First-principles data

Task: estimate the PBEsol result for Ca3ScAu4 (P4/mmm, no. 123) (-1.5% biaxial strain in the (001) plane).
Answer: DOS near EF (about ±0.2 eV) 0.694 states/eV per atom and half-trace of the in-plane stress tensor (compression negative) -1.399 GPa

Task: estimate the r2SCAN+rVV10 result for TaIr2 (Fd-3m, no. 227).
Answer: DOS near EF (about ±0.2 eV) 1.145 states/eV per atom

Q: What does r2SCAN give for EuZnSbF (P4/nmm) (+1.5% shear strain between [001] and [100])?
A: The DOS near EF (about ±0.2 eV) is 2.029 states/eV per atom, the spin polarization near EF is 98.98 % and the highest spin magnetic moment among all atomic sites is 6.550 μ_B.

Task: estimate the PBEsol result for Mo2IrPt5 (Amm2, no. 38).
Answer: DOS near EF (about ±0.2 eV) 0.841 states/eV per atom

Task: estimate the MS2 result for GaSn (P-6m2, no. 187).
Answer: DOS near EF (about ±0.2 eV) 0.492 states/eV per atom

Task: estimate the HSE06 result for Mn3Al (P63/mmc, no. 194) (remark: not the ground state).
Answer: DOS near EF (about ±0.2 eV) 0.321 states/eV per atom, spin polarization near EF -46.14 % and highest spin magnetic moment among all atomic sites 3.301 μ_B

Task: estimate the PBEsol result for RhPd7 (Fm-3m, no. 225).
Answer: DOS near EF (about ±0.2 eV) 1.939 states/eV per atom, G_VRH 66.55 GPa, Hill-averaged Young's modulus 181.1 GPa, elastic stiffness c11 268.9 GPa, elastic stiffness c12 189.6 GPa and elastic stiffness c44 94.18 GPa

Q: What does MS0 give for Al2B3N3P2 (R3m)?
A: The DOS near EF (about ±0.2 eV) is 0.125 states/eV per atom.

Q: What does HSE06 give for NbPt3 (I4/mmm, no. 139)?
A: The DOS near EF (about ±0.2 eV) is 0.332 states/eV per atom and the Fermi velocity averaged over the Fermi surface is 6.525 10⁵ m/s.

Task: estimate the vdW-DF2 result for CoIr4Zn (P4/mmm, no. 123) (on the lattice of CoPt4Zn).
Answer: DOS near EF (about ±0.2 eV) 1.032 states/eV per atom, spin polarization near EF 0.93 % and highest spin magnetic moment among all atomic sites 1.370 μ_B

Q: What does r2SCAN give for SrMgAg2Ga2 (P-3m1, no. 164)?
A: The DOS near EF (about ±0.2 eV) is 0.376 states/eV per atom.

Q: What does vdW-DF-cx give for ordered Sn0.5Si2.5C (Pmm2, no. 25) (+5.4% shear strain between [010] and [100])?
A: The DOS near EF (about ±0.2 eV) is 0.293 states/eV per atom, the strain energy Es is 7.849 meV per atom and the stress in shear is 3.093 GPa.

Task: estimate the WC result for CoAl (R-3m).
Answer: DOS near EF (about ±0.2 eV) 0.963 states/eV per atom, Fermi velocity averaged over the Fermi surface 3.284 10⁵ m/s, spin polarization near EF -23.15 %, highest spin magnetic moment among all atomic sites 0.617 μ_B and total energy with respect to the P213 structure 196.3 meV per atom

Task: estimate the PBEsol result for Pd6Mg2B (Fm-3m, no. 225).
Answer: DOS near EF (about ±0.2 eV) 0.391 states/eV per atom, G_VRH 57.65 GPa, Hill-averaged Young's modulus 154.4 GPa, elastic stiffness c11 215.7 GPa, elastic stiffness c12 131.9 GPa and elastic stiffness c44 71.39 GPa

Task: estimate the PBEsol result for Li3In (I4/mmm, no. 139) (on the lattice of Pd3In).
Answer: DOS near EF (about ±0.2 eV) 0.356 states/eV per atom, Fermi velocity averaged over the Fermi surface 8.626 10⁵ m/s, elastic stiffness c11 41.74 GPa, elastic stiffness c12 45.21 GPa, elastic stiffness c13 43.86 GPa and elastic stiffness c33 37.01 GPa

Task: estimate the r2SCAN result for Ba2Zn2GeSn (P-6m2) (-1.5% uniaxial strain along [0001]).
Answer: DOS near EF (about ±0.2 eV) 0.201 states/eV per atom and uniaxial stress σ (positive in tension) -0.717 GPa

Task: estimate the optB88-vdW result for fcc Ir (Fm-3m) (+3% biaxial strain in the (110) plane, other dimensions held).
Answer: DOS near EF (about ±0.2 eV) 1.105 states/eV per atom, Fermi velocity averaged over the Fermi surface 6.833 10⁵ m/s, strain energy Es 59.69 meV per atom and half-trace of the in-plane stress tensor (compression negative) 20.23 GPa

Q: What does HISS give for Ti4AlC2O (P-6m2) (on the lattice of Ti4GaC2O)?
A: The DOS near EF (about ±0.2 eV) is 0.251 states/eV per atom.

Q: What does r2SCAN+D3(BJ) give for ZrGe2S3Se3 (Cm, no. 8)?
A: The DOS near EF (about ±0.2 eV) is 0.184 states/eV per atom.

Q: What does LDA give for TiMnCoSn (F-43m)?
A: The DOS near EF (about ±0.2 eV) is 0.298 states/eV per atom and the Fermi velocity averaged over the Fermi surface is 1.565 10⁵ m/s.

Q: What does r2SCAN give for TiMoFe2As4 (Pm, no. 6)?
A: The DOS near EF (about ±0.2 eV) is 0.414 states/eV per atom, the spin polarization near EF is -3.44 % and the highest spin magnetic moment among all atomic sites is 2.814 μ_B.

Task: estimate the r2SCAN result for AgInGa5 (P4/mmm, no. 123) (+2.4% biaxial strain in the (110) plane, other dimensions held).
Answer: DOS near EF (about ±0.2 eV) 0.370 states/eV per atom and half-trace of the in-plane stress tensor (compression negative) 1.950 GPa

Task: estimate the PBEsol+SOC result for Fe5Co2Sn (I4/mmm).
Answer: DOS near EF (about ±0.2 eV) 0.893 states/eV per atom, highest spin magnetic moment among all atomic sites 2.559 μ_B and largest orbital moment magnitude on any atom 0.070 μ_B

Task: estimate the HSE06 result for NbAl4 (I4/m).
Answer: DOS near EF (about ±0.2 eV) 0.402 states/eV per atom